Simulation summary

Task: estimate the RPBE on rescaled r²SCAN geometries result for a free-standing 0.67 nm thick (110) film of Rh in Fm-3m ([001] transport, 5 ML slab, 300 K) (remark: not checked against measurements; functionals differ widely on its moments).
Answer: ballistic electrical conductance per unit transverse length 13.7 G₀/nm, ballistic conductance per unit area 1.55 ×10¹⁵ S/m², ballistic conductance per area normalized to the bulk value 0.667, CRTA conductivity divided by the bulk value at identical τ 0.389 and majority-spin ballistic conductance fraction G_maj/(G_maj + G_min) 50 %

Task: estimate the RPBE on rescaled r²SCAN geometries result for a free-standing 0.61 nm thick (111) film of CoSi2 in Fm-3m (6-atomic-layer slab, both surfaces Si-terminated, unrelaxed spacing of 0.77 Å to the subsurface Co layer, ordered N adlayer (8.2 atoms/nm²) on the top surface, T = 300 K, transport along [10-1]) (remark: not checked against measurements).
Answer: ballistic electrical conductance per unit transverse length 5.04 G₀/nm, ballistic conductance per unit area 0.628 ×10¹⁵ S/m², ballistic conductance per area normalized to the bulk value 0.802, CRTA conductivity divided by the bulk value at identical τ 0.392 and ballistic conductance relative to the clean film along the same crystal direction 0.609

Q: What does RPBE on rescaled r²SCAN geometries give for a free-standing 1.09 nm thick (110) film of Ir in Fm-3m (8 layers of atoms, upper face decorated with ordered hydrogen adatoms (9.5 nm⁻²), J ∥ [1-10], T = 300 K) (remark: not checked against measurements)?
A: The Sharvin conductance per unit width with EF shifted by -0.2 eV is 18.6 G₀/nm, the Sharvin conductance per unit width with EF shifted by -0.1 eV is 21.3 G₀/nm, the Sharvin conductance per unit width with EF shifted by +0.1 eV is 20.9 G₀/nm and the Sharvin conductance per unit width with EF shifted by +0.2 eV is 22.1 G₀/nm.

Q: What does PBEsol + non-self-consistent spin-orbit coupling on rescaled r²SCAN geometries give for a free-standing 1.11 nm thick (0001) film of MoP in P-6m2 (7 atomic layers thick, Mo-terminated top and bottom, current in the [1-100] direction at 300 K) (remark: not checked against measurements)?
A: The Sharvin conductance per unit width with EF shifted by -0.2 eV is 11.8 G₀/nm, the Sharvin conductance per unit width with EF shifted by -0.1 eV is 11.5 G₀/nm, the Sharvin conductance per unit width with EF shifted by +0.1 eV is 9.16 G₀/nm and the Sharvin conductance per unit width with EF shifted by +0.2 eV is 9.25 G₀/nm.

Q: What does RPBE on rescaled r²SCAN geometries give for a free-standing 1.18 nm thick (111) film of Mo in Im-3m (13 atomic layers, 300 K, current along [1-21]) (remark: not checked against measurements)?
A: The Sharvin conductance per unit width with EF shifted by -0.2 eV is 9.65 G₀/nm, the Sharvin conductance per unit width with EF shifted by -0.1 eV is 9.15 G₀/nm, the Sharvin conductance per unit width with EF shifted by +0.1 eV is 7.04 G₀/nm and the Sharvin conductance per unit width with EF shifted by +0.2 eV is 7.89 G₀/nm.

Task: estimate the RPBE on rescaled r²SCAN geometries result for a free-standing 0.43 nm thick (100) film of NiAl in Pm-3m (3 atomic layers thick, Al-terminated top and bottom, current in the [011] direction at 300 K) (remark: not checked against measurements).
Answer: Sharvin conductance per unit width with EF shifted by -0.2 eV 6.83 G₀/nm, Sharvin conductance per unit width with EF shifted by -0.1 eV 7.71 G₀/nm, Sharvin conductance per unit width with EF shifted by +0.1 eV 8.18 G₀/nm and Sharvin conductance per unit width with EF shifted by +0.2 eV 8.56 G₀/nm

Task: estimate the RPBE on rescaled r²SCAN geometries result for a free-standing 0.62 nm thick (111) film of Cu in Fm-3m (3 layers of atoms, upper face decorated with ordered fluorine adatoms (9 nm⁻²), J ∥ [10-1], T = 300 K) (remark: not checked against measurements).
Answer: ballistic electrical conductance per unit transverse length 6.13 G₀/nm, ballistic conductance per unit area 0.746 ×10¹⁵ S/m², ballistic conductance per area normalized to the bulk value 0.667, CRTA conductivity divided by the bulk value at identical τ 0.467 and ballistic conductance relative to the clean film along the same crystal direction 0.615